First-principles data

Formula, Space group, Case, Theory, Remark, Result
Ba-substituted m-phase HfO2 (P21/c) with a Ba cation fraction of 6.25% and a compensating O-vacancy fraction of 3.12%, -, "zero stress, one Hf30Ba2O62 special quasirandom structure (SQS)", r²SCAN+rVV10, -, β 97.6 degrees; volume per cation 35.11 Å3
amorphous In2O3, -, "O atom (bonded to 4 In at 2.12 to 2.47 Å), defect-free quenched configuration #2", LAK on r²SCAN geometries, such values missed their lab check; a learned potential made the glass, ¹⁷O quadrupole coupling constant (C_Q) 2.85 MHz
O-site-doped In2O3 (Ia-3) with [H]/([H] + [O]) = 2.08% (9.5×10²⁰ cm⁻³), -, "periodically repeated neutral dopants, lattice constants fixed at the undoped r2SCAN values, no SOC", LAK on r²SCAN geometries, not checked against measurements, Fermi level position above the conduction band edge of the undoped host in the rigid-band approximation (RBA) at the same electron count 1.172 eV; D(EF) for rigid bands of the pure host at matched electron density 1.6e+21 per eV per cm³
wurtzite GaN containing 4.17 at.% boron relative to total cations, -, "(0001) thin film, -1% epitaxial strain, one Ga46B2N48 SQS supercell, lowest unconstrained path found for ferroelectric switching of 48 f.u.", DFT (r2SCAN), not checked against measurements, switching barrier Eb 114.3 meV per formula unit
stack of HfO2 on In-terminated InP(001), -, "interface 2, the lower cation-terminated (001) face of InP against HfO2", TASK, one small model of the interface; the same calculation in HSE06 missed its lab check, "VBO, InP relative to a-HfO2, Ev(InP) − Ev(a-HfO2) 1.13 eV; height of the amorphous HfO2 conduction band edge above that of InP 2.40 eV"
the aqueous cleavage of the Si-Sn bond of Si(OH)3-SnH3 (a cluster model of SiGeSn) by water, -, "3 further explicit waters, in pure water, an alternative to the lowest path found, associative path", LC-ωPBE-D3(BJ)/SMD//B3LYP-D4, this method missed its lab check, ΔG‡ at 25 °C (maximum rise in G from the reactants or any prior minimum) 67.0 kJ/mol
"otherwise H-covered Ge(001)-2×1, with its top layer of Si", -, "band of the bend of H bonded to two Si (the lower in wavenumber of 2 such; one mode per cell) at the reacting site after the step Cl* + H* → HCl(g) (with both atoms from the first of two neighbouring top atoms that aren't dimerised (SiH-Cl and SiH-H); each site atom also has an outer H), 2.6 nm² cell", DFT-PBEsol, the product may have lower forms, harm. freq. 511 cm-1
pristine RuAl (110) facet, -, "surface Al atom (bonded to 6 Ru and 3 Al, and to Cl of the adsorbate; level with the adsorbate-free surface's top heavy atom) beside reacted SiCl4 (split into Cl2Si (on Ru) and 2 × Cl (on Al and Ru)), adsorption density 1.00 nm⁻²", r²SCAN+rVV10, other products may be lower, length of the shortest aluminum–ruthenium bond 2.51 Å; max. Al-Ru bond distance 2.67 Å; minimum Al–Al bond length 2.93 Å; maximum bond distance r_max(Al–Al) 2.95 Å; bond length between surface Al and adsorbate Cl 2.39 Å
Mn at the symmetric Σ11 (113)[1-10] tilt GB in face-centered cubic Rh, -, "sitting substitutionally on Rh positions, solute excess counted as 1.19 solute atoms per nm²", r²SCAN + Landauer transport, this method missed its lab check on pure metals' clean boundaries; what a magnetic solute adds depends strongly on the functional; may not be converged, solute-induced increase in specific grain boundary resistance 0.037 fΩ m²; Sharvin-corrected specific resistance 0.231 fΩ m²; electron reflection coefficient R (mean) 35.3 %; Landauer conductance divided by cross-sectional area 1.528 ×10¹⁵ S/m²
the reaction Al(CH3CH(CH2)CH3)3Br* → Al(CH3CH(CH2)CH3)3* + Br* on Al/Sc-terminated Al3Sc(111), -, -, rev-vdW-DF2, "this method missed its lab check; only an estimate, as no saddle converged", transition-state energy relative to the adsorbed reactant 0.35 eV
niobium disilicide, "P6222, hexagonal", "freestanding 0.66 nm thick membrane with (0001) surface orientation, made, 3 ML thick", PBEsol + non-self-consistent spin-orbit coupling on rescaled r²SCAN geometries, -, density of states at the Fermi level 0.742 states/(eV atom)
interstitial hydrogen close to the interface of nitridated SiO2 on the polar faces of 4H-SiC, -, "2.1 Å into the 4H-SiC from interface 2, the C face, (000-1), of 4H-SiC against nitrided SiO2, bonded to 1 C at charge +1, bonded to 1 C at charge -1", TASK, one site in one model; the same calculation in HSE06 missed its lab check, "effective electron correlation energy, U_eff, of the defect in charge state 0 0.29 eV"
T-phase (P42/nmc) HfO2 (101) film with 6 layers of metal ions and vacuum on both sides, -, "surface cell repeated 1 by 2, nothing adsorbed, indexed using cell edges of 3.6, 3.6 and 5.2 Å", r²SCAN+rVV10, this method missed its lab check; it may have no barrier to the lower form; only metastable, "bulk-referenced out-of-plane strain between cation planes 1 and 2 (labeled from the surface, two-face average) -1.5 %; bulk-referenced out-of-plane strain between cation planes 2 and 3 (labeled from the surface, two-face average) -0.1 %; bulk-referenced out-of-plane strain between cation planes 3 and 4 (labeled from the surface, two-face average) -0.2 %"
β-Si3N4(0001) with 6.0 NH2 and 6.0 NH per nm², -, "band of the Si-N stretch of NH2 bonded to Si (mixed with the motion of the slab's own bonds; one mode per cell) at the reacting site after the step N-H* + SiMe3(NMe2) → N-SiMe2(NMe2)* + CH4, 1.5 nm² cell", rev-vdW-DF2, the product may have lower forms, avg. bond length (stretching bonds) 1.729 Å
0.25 ML O(hcp)/Ru(0001)-(2×2), -, "C atom (in CH3; bonded to 3 H, and to Ru of the surface) of reacted HfCp2Me2 (split into C11H13Hf (on O) and CH3 (on Ru)), adsorption density 0.99 nm⁻²", r²SCAN+rVV10, other products may be lower, d_C-H 1.09 Å; adsorbate–surface C–Ru bond length 2.14 Å; vertical distance above the highest heavy atom of the adsorbate-free surface 1.0 Å
gallium(III) arsenide, "F-43m, cubic", "ordered alloy with Y substituting for 1 of 8 Ga atoms, Ga7YAs8 (F-43m), uncharged cell, stretched in the [111] direction with all other strains free to relax", DFT (r2SCAN), -, shortest Ga–As bond length at peak stress among bonds present in the unstrained crystal 2.43 Å; largest separation of initially neighbouring gallium and arsenic atoms at the highest stress reached 2.96 Å; shortest Y–As bond length at peak stress among bonds present in the unstrained crystal 2.74 Å; largest separation of initially neighbouring yttrium and arsenic atoms at the highest stress reached 2.80 Å